{"compound": "bare Ru(0001)", "system": "O atom (bonded to Ru, and to 3 Ru of the surface) of intact adsorbed RuO4, coverage 0.99 per nm²", "method": "r2SCAN+rVV10", "remark": "partly dissociated, with a bond stretched by over 18%; at best metastable, as a reacted form is lower", "O-Ru bond distance [angstrom]": 2.13, "smallest r(O–Ru) to a substrate atom [angstrom]": 2.06, "longest O–Ru bond length to the surface [angstrom]": 2.17, "z coordinate relative to the highest non-hydrogen atom of the slab without adsorbate [angstrom]": 1.4}